Calculated properties

HSE run on Ge2 H1 Si1, 2D sheet finished: calculated band-gap energy = 1.7 eV